Formula  Symmetry  Theory  Result
intermetallic HfCo3  Pm-3m, cubic  r2SCAN  enthalpy of formation -0.08 eV/atom
intermetallic BaLa3Ga4  Pmmn, orthorhombic  r2SCAN+rVV10  net spin moment 0.00 μB per atom
ThNH  R-3m  r2SCAN  cell volume per atom 15.2 Å³ per atom
InAl3Sb4  Pmc21  r2SCAN  enthalpy of formation -0.25 eV/atom